Calculated properties

With DFT-r2SCAN, we obtain for an O atom (bonded to 1 In, 1 Ga and 1 Zn; 2.85 Å from the defect) at an O vacancy holding one H (charge +1; as H on metal; the missing O was bonded to 1 In, 1 Ga and 1 Zn; nearest metals Zn at 1.9 Å, Ga at 2.0 Å, In at 2.2 Å, Ga at 2.6 Å and Ga at 2.9 Å) in a-InGaZnO4 (remark: not checked against measurements; a learned potential made the glass; without the cell's charged background, about 0.2 eV higher per unit of positive charge; with the core hole its sign may differ) an initial-state O 1s binding-energy shift (relative to its element's mean in the defect-free film) of -0.04 eV and an initial-state O 1s binding-energy shift (relative to the same atom without the defect) of 0.05 eV.